Within scalar-relativistic r2SCAN, an isolated pair of neutral I and Hg atoms (lowest electronic state found, spin-unrestricted) is found to have an excess of α over β electrons at an interatomic distance of 1 Å of 1, an excess of α over β electrons at an interatomic distance of 1.1 Å of 1, an excess of α over β electrons at an interatomic distance of 1.2 Å of 1, an excess of α over β electrons at an interatomic distance of 1.3 Å of 1, an excess of α over β electrons at an interatomic distance of 1.4 Å of 1 and an excess of α over β electrons at an interatomic distance of 1.5 Å of 1.
Within scalar-relativistic Hartree-Fock, an isolated pair of neutral Te and I atoms (lowest electronic state found, spin-unrestricted) (remark: unlike r2SCAN's) is found to have an excess of α over β electrons at an interatomic distance of 0.9 Å of 3.
Within scalar-relativistic r2SCAN, the cobalt–niobium neutral-atom pair in isolation (most stable electronic state found within the spin-unrestricted approach) is found to have an excess of α over β electrons at an interatomic distance of 1.5 Å of 2, an excess of α over β electrons at an interatomic distance of 1.6 Å of 2 and an excess of α over β electrons at an interatomic distance of 1.8 Å of 2.
the rhodium–hafnium neutral-atom pair in isolation (most stable electronic state found within the spin-unrestricted approach) was studied in scalar-relativistic r2SCAN, where its excess of α over β electrons at an interatomic distance of 0.35 Å equals 1, its excess of α over β electrons at an interatomic distance of 0.4 Å equals 1, its excess of α over β electrons at an interatomic distance of 0.45 Å equals 3, its excess of α over β electrons at an interatomic distance of 0.5 Å equals 3, its excess of α over β electrons at an interatomic distance of 0.6 Å equals 3 and its excess of α over β electrons at an interatomic distance of 0.7 Å equals 3.
the titanium–indium neutral-atom pair in isolation (most stable electronic state found within the spin-unrestricted approach) was studied in scalar-relativistic r2SCAN (remark: spin-contaminated, so the true ground state's may differ), where its excess of α over β electrons at an interatomic distance of 0.25 Å equals 1 and its excess of α over β electrons at an interatomic distance of 1.8 Å equals 3.
the iodine–tungsten neutral-atom pair in isolation (most stable electronic state found within the spin-unrestricted approach) was studied in scalar-relativistic ωB97M-V (remark: unlike r2SCAN's), where its excess of α over β electrons at an interatomic distance of 0.5 Å equals 3, its excess of α over β electrons at an interatomic distance of 1.8 Å equals 3 and its excess of α over β electrons at an interatomic distance of 2 Å equals 3.
Within scalar-relativistic r2SCAN, the hydrogen–lead neutral-atom pair in isolation (most stable electronic state found within the spin-unrestricted approach) is found to have an excess of α over β electrons at an interatomic distance of 0.07 Å of 3, an excess of α over β electrons at an interatomic distance of 0.1 Å of 3, an excess of α over β electrons at an interatomic distance of 0.125 Å of 3, an excess of α over β electrons at an interatomic distance of 0.15 Å of 3, an excess of α over β electrons at an interatomic distance of 0.2 Å of 3 and an excess of α over β electrons at an interatomic distance of 0.25 Å of 3.
an isolated pair of neutral Li and Ru atoms (lowest electronic state found, spin-unrestricted) was studied in scalar-relativistic MP2 (remark: unlike r2SCAN's), where its excess of α over β electrons at an interatomic distance of 1.4 Å equals 3.
the phosphorus–copper neutral-atom pair in isolation (most stable electronic state found within the spin-unrestricted approach) was studied in scalar-relativistic r2SCAN, where its excess of α over β electrons at an interatomic distance of 0.25 Å equals 0.00, its excess of α over β electrons at an interatomic distance of 0.35 Å equals 0.00, its excess of α over β electrons at an interatomic distance of 0.4 Å equals 0.00, its excess of α over β electrons at an interatomic distance of 0.45 Å equals 0.00, its excess of α over β electrons at an interatomic distance of 0.5 Å equals 0.00 and its excess of α over β electrons at an interatomic distance of 0.7 Å equals 0.00.
an isolated pair of neutral Y and Pb atoms (lowest electronic state found, spin-unrestricted) was studied in scalar-relativistic r2SCAN, where its excess of α over β electrons at an interatomic distance of 0.9 Å equals 1, its excess of α over β electrons at an interatomic distance of 1 Å equals 1, its excess of α over β electrons at an interatomic distance of 1.1 Å equals 1, its excess of α over β electrons at an interatomic distance of 1.2 Å equals 1, its excess of α over β electrons at an interatomic distance of 1.3 Å equals 1 and its excess of α over β electrons at an interatomic distance of 1.4 Å equals 1.
Within scalar-relativistic r2SCAN, the oxygen–iridium neutral-atom pair in isolation (most stable electronic state found within the spin-unrestricted approach) is found to have an excess of α over β electrons at an interatomic distance of 0.5 Å of 3, an excess of α over β electrons at an interatomic distance of 0.6 Å of 3, an excess of α over β electrons at an interatomic distance of 0.7 Å of 1, an excess of α over β electrons at an interatomic distance of 0.8 Å of 1, an excess of α over β electrons at an interatomic distance of 0.9 Å of 1 and an excess of α over β electrons at an interatomic distance of 1 Å of 1.
Within scalar-relativistic Hartree-Fock, an isolated pair of neutral N and S atoms (lowest electronic state found, spin-unrestricted) (remark: unlike r2SCAN's) is found to have an excess of α over β electrons at an interatomic distance of 0.2 Å of 3 and an excess of α over β electrons at an interatomic distance of 0.6 Å of 3.
Within scalar-relativistic ωB97M-V, the neon–tungsten neutral-atom pair in isolation (most stable electronic state found within the spin-unrestricted approach) (remark: unlike r2SCAN's) is found to have an excess of α over β electrons at an interatomic distance of 2 Å of 4, an excess of α over β electrons at an interatomic distance of 2.2 Å of 4 and an excess of α over β electrons at an interatomic distance of 2.4 Å of 4.
Within scalar-relativistic Hartree-Fock, the beryllium–tin neutral-atom pair in isolation (most stable electronic state found within the spin-unrestricted approach) (remark: unlike r2SCAN's) is found to have an excess of α over β electrons at an interatomic distance of 0.25 Å of 2.
the hydrogen–tungsten neutral-atom pair in isolation (most stable electronic state found within the spin-unrestricted approach) was studied in scalar-relativistic r2SCAN, where its excess of α over β electrons at an interatomic distance of 0.3 Å equals 5, its excess of α over β electrons at an interatomic distance of 0.35 Å equals 5, its excess of α over β electrons at an interatomic distance of 0.4 Å equals 5, its excess of α over β electrons at an interatomic distance of 0.45 Å equals 5, its excess of α over β electrons at an interatomic distance of 0.5 Å equals 5 and its excess of α over β electrons at an interatomic distance of 0.6 Å equals 5.
Within scalar-relativistic CCSD(T), the chromium–bismuth neutral-atom pair in isolation (most stable electronic state found within the spin-unrestricted approach) (remark: unlike r2SCAN's) is found to have an excess of α over β electrons at an interatomic distance of 1.5 Å of 3 and an excess of α over β electrons at an interatomic distance of 1.6 Å of 3.
Within scalar-relativistic LDA, an isolated pair of neutral As and Re atoms (lowest electronic state found, spin-unrestricted) (remark: unlike r2SCAN's) is found to have an excess of α over β electrons at an interatomic distance of 1.4 Å of 2, an excess of α over β electrons at an interatomic distance of 1.5 Å of 2, an excess of α over β electrons at an interatomic distance of 1.6 Å of 2 and an excess of α over β electrons at an interatomic distance of 1.8 Å of 2.
Within scalar-relativistic MP2, the manganese–indium neutral-atom pair in isolation (most stable electronic state found within the spin-unrestricted approach) (remark: unlike r2SCAN's) is found to have an excess of α over β electrons at an interatomic distance of 0.3 Å of 0.00, an excess of α over β electrons at an interatomic distance of 1.1 Å of 0.00, an excess of α over β electrons at an interatomic distance of 1.2 Å of 0.00, an excess of α over β electrons at an interatomic distance of 1.3 Å of 0.00 and an excess of α over β electrons at an interatomic distance of 2 Å of 8.
the helium–tungsten neutral-atom pair in isolation (most stable electronic state found within the spin-unrestricted approach) was studied in scalar-relativistic r2SCAN, where its excess of α over β electrons at an interatomic distance of 0.1 Å equals 4, its excess of α over β electrons at an interatomic distance of 0.125 Å equals 4, its excess of α over β electrons at an interatomic distance of 0.15 Å equals 4, its excess of α over β electrons at an interatomic distance of 0.2 Å equals 4, its excess of α over β electrons at an interatomic distance of 0.25 Å equals 4 and its excess of α over β electrons at an interatomic distance of 0.3 Å equals 4.
the aluminum–potassium neutral-atom pair in isolation (most stable electronic state found within the spin-unrestricted approach) was studied in scalar-relativistic Hartree-Fock (remark: unlike r2SCAN's), where its excess of α over β electrons at an interatomic distance of 0.125 Å equals 2, its excess of α over β electrons at an interatomic distance of 0.2 Å equals 2, its excess of α over β electrons at an interatomic distance of 0.5 Å equals 2, its excess of α over β electrons at an interatomic distance of 0.6 Å equals 2, its excess of α over β electrons at an interatomic distance of 0.7 Å equals 2 and its excess of α over β electrons at an interatomic distance of 0.8 Å equals 2.
Within scalar-relativistic Hartree-Fock, the phosphorus–indium neutral-atom pair in isolation (most stable electronic state found within the spin-unrestricted approach) (remark: unlike r2SCAN's) is found to have an excess of α over β electrons at an interatomic distance of 0.45 Å of 2, an excess of α over β electrons at an interatomic distance of 0.5 Å of 2, an excess of α over β electrons at an interatomic distance of 0.6 Å of 2 and an excess of α over β electrons at an interatomic distance of 1.8 Å of 2.
Within scalar-relativistic CCSD(T), the phosphorus–yttrium neutral-atom pair in isolation (most stable electronic state found within the spin-unrestricted approach) (remark: unlike r2SCAN's) is found to have an excess of α over β electrons at an interatomic distance of 1.2 Å of 0.00, an excess of α over β electrons at an interatomic distance of 1.3 Å of 0.00 and an excess of α over β electrons at an interatomic distance of 1.5 Å of 0.00.
Within scalar-relativistic r2SCAN, the cadmium–thallium neutral-atom pair in isolation (most stable electronic state found within the spin-unrestricted approach) is found to have an excess of α over β electrons at an interatomic distance of 0.4 Å of 1, an excess of α over β electrons at an interatomic distance of 0.45 Å of 1, an excess of α over β electrons at an interatomic distance of 0.5 Å of 1, an excess of α over β electrons at an interatomic distance of 0.6 Å of 3, an excess of α over β electrons at an interatomic distance of 0.7 Å of 1 and an excess of α over β electrons at an interatomic distance of 0.8 Å of 1.
the sodium–potassium neutral-atom pair in isolation (most stable electronic state found within the spin-unrestricted approach) was studied in scalar-relativistic Hartree-Fock (remark: unlike r2SCAN's), where its excess of α over β electrons at an interatomic distance of 0.3 Å equals 2 and its excess of α over β electrons at an interatomic distance of 0.7 Å equals 0.00.